Calculated properties

- Zn-Ti co-doped h-BN-like GaN (8.33% Zn, 8.33% Ti of cation sites), constrained to be planar, relaxed lattice parameters and positions (zero stress), one Ga40Zn4Ti4N48 SQS, no configurational averaging: r2SCAN meta-GGA (remark: not checked against measurements) total energy difference with respect to the wurtzite phase 380.8 meV per formula unit
- amorphous SiO2 with 4.1 OH groups/nm², adsorbed product of the step O-H* + (O)2HfCl2* → (O)3HfCl* + HCl (earlier: HfCl4 binds at O-H and loses Cl as HCl, then the grafted group loses Cl as HCl to another O-H), adsorbed at a surface density of 0.69 × 10¹⁴ per cm²: r2SCAN on r2SCAN+rVV10 geometries (remark: one small patch, and a learned potential made the glass; the surface is metastable, as it has a lower form; the product may have lower forms) vacuum level (VL) shift due to the adsorbate, referenced to the adsorbate-free surface 0.05 eV
- bond scission of adsorbed BNB that gives BN* and B* on ruthenium (10-15): RPBE//rev-vdW-DF2 (remark: not checked against measurements) energy change of the surface reaction, each species adsorbed on its own -0.25 eV
- body-centered cubic Mo, substitutional Ir impurity: RPBE (remark: the same calculation in PBEsol missed its lab check) elastic dipole P, with Pij = P δij (positive for expansion of the host) -2.0 eV